Y6SnSiC2 in Fm-3m
functional: r²SCAN+SOC
density of states within about 0.2 eV of the Fermi level: 0.411 states/eV per atom

YZn2Ga2 in I4/mmm, pressure: 4.5 GPa
functional: AM05
density of states within about 0.2 eV of the Fermi level: 0.227 states/eV per atom

SnCdSeTe in P4mm
functional: MS1
density of states within about 0.2 eV of the Fermi level: 0.188 states/eV per atom
mean Fermi velocity: 6.467 10⁵ m/s

Pd4CuAl3 in P4/mmm
functional: vdW-DF2
density of states within about 0.2 eV of the Fermi level: 0.359 states/eV per atom

Ti4CoCu3 in P4mm
functional: HSE06
density of states within about 0.2 eV of the Fermi level: 0.489 states/eV per atom

V3Cu in Cmmm
functional: HSE06
density of states within about 0.2 eV of the Fermi level: 0.586 states/eV per atom
mean Fermi velocity: 5.067 10⁵ m/s

Sc2O in I41/amd
functional: r2SCAN
density of states within about 0.2 eV of the Fermi level: 0.579 states/eV per atom
Drude plasma energy (mean over directions): 2.592 eV
Drude plasma energy (in the basal plane): 2.292 eV
Drude plasma energy (along c): 3.108 eV
resistivity times mean free path, ρλ (mean over directions): 25.75 10⁻¹⁶ Ω m²
resistivity times mean free path, ρλ (in the basal plane): 29.39 10⁻¹⁶ Ω m²

Cu4ZnGe2 in P4/mmm
functional: HSE06
density of states within about 0.2 eV of the Fermi level: 0.218 states/eV per atom

LaZn2AlGe in Imm2
functional: PBEsol+D3(BJ)
density of states within about 0.2 eV of the Fermi level: 0.346 states/eV per atom

CaCd2Ag2 in I4/mmm, keeping the CaAu2Ag2 lattice
functional: MS2
density of states within about 0.2 eV of the Fermi level: 0.448 states/eV per atom

Ti3MoRu4 in Pmmm
functional: r2SCAN
density of states within about 0.2 eV of the Fermi level: 0.746 states/eV per atom

MnAu2Ga in Fm-3m
functional: r2SCAN
density of states within about 0.2 eV of the Fermi level: 0.364 states/eV per atom
mean Fermi velocity: 9.215 10⁵ m/s
spin polarisation near the Fermi level: -24.15 %
largest spin moment on one atom: 4.267 μB

Nb2V3Al in R-3m
functional: r²SCAN+SOC
density of states within about 0.2 eV of the Fermi level: 1.001 states/eV per atom

PdAuNiSn2 in P3m1
functional: WC
density of states within about 0.2 eV of the Fermi level: 0.415 states/eV per atom

TaMo4 in I4/m, +1.2% isotropic strain within the (001) plane
functional: r²SCAN+SOC
density of states within about 0.2 eV of the Fermi level: 0.453 states/eV per atom
energy relative to the unstrained cell: 7.253 meV/atom
mean in-plane stress, positive in tension: 5.945 GPa

Pt5Cu in Cmmm
functional: r2SCAN
density of states within about 0.2 eV of the Fermi level: 0.940 states/eV per atom